DFT results

bare (10$\bar{1}$0) surface of wurtzite ZnO, etch step *ZnF + HF(g) → *ZnF-F + H (on 1 O), where F is shared with Zn (HF splitting its H-F bond; once the site has reacted with 1 HF), computational cell spanning 1.34 nm² in the surface plane
functional: HSE06-D3(BJ)//r2SCAN+rVV10
calculated initial thin-slab band gap including surface states: 2.53 eV
HOMO level of the slab before the etch step (E$_{vac}$ = 0): -6.99 eV
energy of the lowest unoccupied state of the initial slab, referenced to vacuum: -4.46 eV
calculated band gap of the thin slab at the transition state, including surface states: 2.55 eV
calculated E$_{gap}$ (thin slab, incl. surface states, products adsorbed): 2.54 eV

C-type yttrium(III) oxide, Al$_\text{Y}$-Al$_\text{Y}$ complex, charge +1, spin 1/2, on the Y site with 6 O at a mean 2.28 Å and the Y site with 6 O at a mean 2.28 Å, about C1 symmetry, nucleus: Y with 6 O at 2.24 to 2.34 Å, 3.83 Å from the atom with the most spin
functional: r2SCAN on HSE06 geometries
remark: a lower, rearranged state exists; the isotropic part lacks core polarization
isotropic part of the ⁸⁹Y hyperfine tensor: 1.28 MHz
A$_{dip}$(⁸⁹Y) (A∥ = A$_{iso}$ + 2A_dip): 0.03 MHz

hafnium dioxide (No. 29), N$_\text{O}$-N$_\text{O}$ complex, defect charge +1, S = 1/2, O positions (3 × Hf, d$_{avg}$ = 2.10 Å) and (3 × Hf, d$_{avg}$ = 2.10 Å), ~C1 point symmetry
functional: PBEsol on HSE06 geometries
remark: the electron may be partly the host's own
total hafnium spin population: 0.10 electrons
total nitrogen spin population: 0.80 electrons
total oxygen spin population: 0.11 electrons

amorphous indium gallium zinc oxide with an atomic ratio of In:Ga:Zn = 3:1:2, O atom (bonded to 3 In and 1 Zn; 3.37 Å from the defect) at an O vacancy (charge 0; the missing O was bonded to 1 In and 2 Zn; nearest metals Zn at 1.7 Å, Zn at 1.8 Å, In at 1.8 Å, In at 3.2 Å and Ga at 3.5 Å)
functional: r²SCAN
remark: such values missed their lab check; a learned potential made the glass
¹⁷O NMR quadrupolar coupling parameter C_Q: 1.89 MHz
quadrupole asymmetry parameter η: 0.25

an O vacancy near the interface of GeO2 on Ge(111), 3.0 Å into the amorphous GeO2 from interface 1, at a site bonded to 2 Ge
functional: HSE
remark: one site in one model
net spin magnetic moment in charge state +2: 0.00 μ_B
shortest Ge-Ge distance across the vacancy in charge state +2: 5.52 Å

bulk diffusion of O in Mo
functional: RPBE+D4
remark: the same calculation in r2SCAN missed its lab check; the path in the bulk is nearly flat, and its top is unsure
activation energy for interstitial O migration: 0.06 eV

amorphous indium gallium zinc oxide with an atomic ratio of In:Ga:Zn = 5:1:6, O atom (bonded to 3 In and 1 Zn; 2.91 Å from the defect) at an O vacancy holding two H (charge 0; as two H on metals; the missing O was bonded to 1 In and 2 Zn; nearest metals Zn at 1.9 Å, In at 2.1 Å, Zn at 2.1 Å, Zn at 2.8 Å and Zn at 3.0 Å)
functional: r²SCAN
remark: not checked against measurements; a learned potential made the glass; includes a lasting rearrangement of the glass; with the core hole its sign may differ
O 1s binding energy shift in the initial-state approximation, relative to the O mean in the pristine film: 0.12 eV
defect-induced initial-state shift in the O 1s binding energy of the same atom: 0.03 eV

W vacancy near the interface of amorphous HfO$_{2}$ on monolayer WSe$_{2}$, 3.2 Å from interface 2 on the monolayer WSe$_{2}$ side, 6-fold Se-coordinated site
functional: HSE06+D3(BJ)
remark: one site in one model; one charge is only metastable; this method missed its lab check
E(+1/0) − E$_{v}$, 1L-WSe$_{2}$: -0.08 eV
E$_{C}$ − ε(+1/0) for monolayer WSe$_{2}$: 1.83 eV
trap energy E$_{T}$ − E$_{V}$ for the +1/0 transition, with respect to the a-HfO$_{2}$ valence band: 2.21 eV
E$_{C}$ − E$_{t}$ (+1/0, a-HfO$_{2}$): 3.34 eV